* monoclinic HfO2 (P21/c), S on O's site next to Ta on Hf's site, in its lowest form at each charge: DD-r2SCAN (remark: the supercell may bias an open shell's anisotropy; not checked against measurements) lowest of the three principal elastic dipole components, charge -1, Fermi level pinned to the VBM (positive = lattice dilation) -1.7 eV, intermediate principal value of the elastic dipole tensor (positive = expansive) for charge state -1, Fermi level at the VBM 9.3 eV, maximum eigenvalue of the elastic dipole tensor Pij for q = -1 and EF = E_VBM (positive = expansive) 21.7 eV